DFT results

When the gas-phase fragmentation of VO2F⁺ to O⁺ and neutral VOF is calculated with ωB97M-V//ωB97X-D3(BJ) (remark: not checked against measurements; unsure, as CCSD(T) disagrees; the double hybrid and the other functionals disagree), the ΔE_diss(0 K) is 7.49 eV. We ran RPBE//r2SCAN+rVV10 on the reaction Mg* + CH3OH(g) → Mg(OCH3)* + H* (on O) at a top Mg atom (originally bonded to 5 O) on MgO (100) surface, no adsorbates (surface unit cell of 1.41 nm²) (remark: not checked against measurements; a state may be metastable) and found that its reaction energy for uptake of the ligand is 0.85 eV. We ran a collision-limit estimate on r2SCAN-D4//PBE0-D3(BJ) on the gas-phase reaction BMe2(OMe) → BMe(OMe) + Me (remark: not checked against measurements) and found that its log10 of the upper-bound first-order rate constant (s⁻¹) in the high-pressure limit at 200 °C is -25.2, its log10 of the upper-bound first-order rate constant (s⁻¹) in the high-pressure limit at 300 °C is -17.6 and its log10 of the upper-bound first-order rate constant (s⁻¹) in the high-pressure limit at 400 °C is -12.2. We ran B2GP-PLYP-D3(BJ)//ωB97X-D3(BJ) on the gas-phase ion-pair formation e⁻ + AsH(NHMe)2 → AsH(NHMe)⁻ + NHMe⁺ (rearranged) + e⁻ (remark: not checked against measurements) and found that its minimum energy thermochemically required for the reaction at 0 K is 7.74 eV.